DFT results

When neutral interstitial tin in SnGe$_7$Si$_4$ (No. 6) (24-atom host supercell, chemical potentials taken from the elemental phases) is calculated with TPSS (remark: doubtful: it includes the strain energy of another functional's geometry), the defect formation enthalpy ΔH$_f$ is 2.89 eV.